We ran GGA-PBEsol on zinc-blende InP (F-43m) (at 1 GPa) and found that its Hill-averaged Poisson ratio is 0.304, its polycrystalline P-wave velocity is 4.863 km s⁻¹, its polycrystalline transverse sound velocity is 2.579 km s⁻¹ and its Debye characteristic temperature from elastic data is 293.6 K. Measurements on InP (F-43m) at ambient pressure find a longitudinal speed of sound of 5.16 km/s and a Debye temperature of 425 K (quoted as acoustic-phonon Debye temperature, approximate). Measurements on InP (zincblende, F-43m) find a Poisson's ratio of 0.369 (300 K, stress and strain within {111} plane; derived from measured elastic constants, ultrasonic wave velocity). Measurements on InP (zincblende, F-43m) at ambient pressure find a transverse speed of sound of 3.103 km/s (300 K, one of two shear modes).
We ran PBE0@PBE on trigonal BeCdSSe (No. 156) (-1.5% (0001) biaxial strain) and found that its calculated Eg is 2.5 eV.
When rhombohedral sodium yttrium selenide (NaYSe2) (No. 166) is calculated with GGA-PBEsol, the atomic volume is 25 Å3/atom.
When TiS (P-6m2) is calculated with GGA-PBEsol (remark: without LO-TO splitting), the maximum zone-center phonon frequency (no LO-TO splitting) is 388 1/cm.